- SbGaSe2S, isolated sheet, bilayer, parallel stacking, Se over Se: HSEsol calculated VBM–CBM gap 0.85 eV